First-principles data

- 4H-silicon carbide, interstitial O atom adjacent to antisite Si on the C sublattice (O_{i}–Si_{C}), on the quasi-cubic site of C, net spin 1 μB at charge +1 and 0 μB at charge 0: HISS (remark: one charge is never the lowest (negative U); such barriers missed their lab check, and real ones can be far lower) E_b,n (classical, CC diagram, q = +1 before capture) 0.64 eV, Marcus activation energy for electron capture by the defect in charge state +1 0.62 eV, Marcus activation energy for hole capture by the defect in charge state 0 0.07 eV
- bixbyite indium oxide (Ia-3, no. 206), interstitial F atom (F_{i}), net spin 2 μB at charge +1 and 1 μB at charge 0: HSE (remark: the same atoms are lower as another defect; from an extrapolated curve; such barriers missed their lab check, and real ones can be far lower) E_b,n (classical, CC diagram, q = +1 before capture) 0.36 eV, Marcus activation energy for electron capture by the defect in charge state +1 0.75 eV
- rutile TiO2 (P42/mnm), Au on Ti's site, net spin 1 μB at charge -2 and 0 μB at charge -3, in a metastable form at charge -2: DD-r²SCAN (remark: depends on the cell's size; a lower state was found; such barriers missed their lab check, and real ones can be far lower) E_b,n (classical, CC diagram, q = -2 before capture) 0.04 eV, Marcus activation energy for electron capture by the defect in charge state -2 0.02 eV
- hexagonal gallium nitride, Zn at the Ga position adjacent to Be at the Ga position (Zn_{Ga}–Be_{Ga}), net spin 1 μB at charge +1 and 0 μB at charge 0: r²SCAN (remark: one charge is never the lowest (negative U); such barriers missed their lab check, and real ones can be far lower) E_b,n (classical, CC diagram, q = +1 before capture) 0.51 eV
- zinc-blende GaSb (F-43m), O on Sb's site, net spin 0 μB at charge +1 and 1 μB at charge 0: DD-r²SCAN (remark: one charge is never the lowest (negative U); from an extrapolated curve; such barriers missed their lab check, and real ones can be far lower) classical hole capture barrier at charge 0 from the configuration coordinate diagram 0.01 eV
- HfZrO4 (Pc), La on Zr's site next to a vacancy of O, on the O site with 1 Hf + 2 Zr neighbours at a mean 2.11 Å, net spin 1 μB at charge +2 and 0 μB at charge +1: DD-r²SCAN (remark: the host also self-traps holes; from an extrapolated curve; such barriers missed their lab check, and real ones can be far lower) classical hole capture barrier at charge +1 from the configuration coordinate diagram 0.03 eV, Marcus activation energy for hole capture by the defect in charge state +1 0.05 eV
- α-alumina (R-3c, no. 167), N at the O position (N_{O}), net spin 1 μB at charge 0 and 0 μB at charge -1: r²SCAN (remark: from an extrapolated curve; such barriers missed their lab check, and real ones can be far lower) classical hole capture barrier at charge -1 from the configuration coordinate diagram 0.15 eV
- diamond cubic silicon (Fd-3m, no. 227), In substitutional adjacent to a Ga substitutional (In_{Si}–Ga_{Si}), net spin 1 μB at charge -1 and 0 μB at charge -2: HISS (remark: the pair isn't bound at some charges; such barriers missed their lab check, and real ones can be far lower) E_b,n (classical, CC diagram, q = -1 before capture) 0.01 eV, Marcus activation energy for electron capture by the defect in charge state -1 0.01 eV, Marcus activation energy for hole capture by the defect in charge state -2 1.48 eV
- α-quartz silica, Zr at the Si position adjacent to Al at the Si position (Zr_{Si}–Al_{Si}), net spin 1 μB at charge 0 and 0 μB at charge -1: HSE (remark: the pair isn't bound at some charges; from an extrapolated curve; such barriers missed their lab check, and real ones can be far lower) E_b,n (classical, CC diagram, q = 0 before capture) 2.41 eV, classical hole capture barrier at charge -1 from the configuration coordinate diagram 0.16 eV
- monoclinic zirconia (P21/c, no. 14), Zr self-interstitial (Zr_{i}), net spin 0 μB at charge 0 and 1 μB at charge -1, in a metastable form at charge 0: r²SCAN (remark: one vibration describes it poorly; from an extrapolated curve; such barriers missed their lab check, and real ones can be far lower) E_b,n (classical, CC diagram, q = 0 before capture) 0.23 eV, Marcus activation energy for electron capture by the defect in charge state 0 0.18 eV
- zinc-blende InP (F-43m), Rh on In's site, net spin 2 μB at charge 0 and 3 μB at charge -1: DD-r²SCAN (remark: the spin is unsure; from an extrapolated curve; such barriers missed their lab check, and real ones can be far lower) classical hole capture barrier at charge -1 from the configuration coordinate diagram 0.68 eV
- diamond-cubic germanium (Fd-3m, no. 227), Tc substitutional (Tc_{Ge}), net spin 1 μB at charge 0 and 0 μB at charge -1: HSE (remark: such barriers missed their lab check, and real ones can be far lower) E_b,n (classical, CC diagram, q = 0 before capture) 1.45 eV, Marcus activation energy for electron capture by the defect in charge state 0 1.73 eV, classical hole capture barrier at charge -1 from the configuration coordinate diagram 0.01 eV, Marcus activation energy for hole capture by the defect in charge state -1 0.01 eV
- cubic yttrium oxide (Ia-3, no. 206), interstitial H atom (H_{i}), net spin 1 μB at charge 0 and 0 μB at charge -1, in a metastable form at charge 0: DD-r²SCAN (remark: one charge is never the lowest (negative U); such barriers missed their lab check, and real ones can be far lower) E_b,n (classical, CC diagram, q = 0 before capture) 1.10 eV, Marcus activation energy for electron capture by the defect in charge state 0 1.30 eV
- w-aluminum nitride, Ag at the Al position (Ag_{Al}), net spin 3 μB at charge +1 and 2 μB at charge 0: HISS (remark: such barriers missed their lab check, and real ones can be far lower) classical hole capture barrier at charge 0 from the configuration coordinate diagram 0.40 eV, Marcus activation energy for hole capture by the defect in charge state 0 0.36 eV
- monoclinic hafnium oxide, interstitial H atom adjacent to Mg at the Hf position (H_{i}–Mg_{Hf}), net spin 0 μB at charge +1 and 1 μB at charge 0: HSE (remark: one charge is never the lowest (negative U); one vibration describes it poorly; the host also self-traps holes; such barriers missed their lab check, and real ones can be far lower) classical hole capture barrier at charge 0 from the configuration coordinate diagram 0.35 eV
- InGaZnO4 (P2/m), Li on Zn's site next to N on O's site, with its cations ordered, on the O site with 2 Ga + 2 Zn neighbours at a mean 2.03 Å, net spin 1 μB at charge +1 and 0 μB at charge 0: HSE (remark: one charge is never the lowest (negative U); from an extrapolated curve; such barriers missed their lab check, and real ones can be far lower) classical hole capture barrier at charge 0 from the configuration coordinate diagram 0.02 eV